Simulation summary

SrNi3(CO3)4 in R32 was studied in r2SCAN+U, where its shear modulus equals 41.2 GPa, its Young's modulus equals 111 GPa, its Poisson ratio equals 0.35, its density equals 4.07 g/cm³, its hydrostatic bulk modulus equals 116 GPa and its universal anisotropy index equals 1.7. SbO(AsO₄) in C2/c was studied in r2SCAN, where its shear modulus equals 44.5 GPa, its Young's modulus equals 114 GPa, its Poisson ratio equals 0.28, its density equals 4.89 g/cm³, its hydrostatic bulk modulus equals 80.1 GPa and its universal anisotropy index equals 2.1.